Computed values

aqueous [Au(C2O4)(H2O)]⁻, linear, singlet, ligand bound by 1 carboxyl O; ligand, in any protonation state: oxalate / ωB97M-V/SMD//B3LYP-D4 with no outer waters / Wiberg bond order from Au to the ligand's carboxyl O: 0.40 / Wiberg bond order from Au to water: 0.28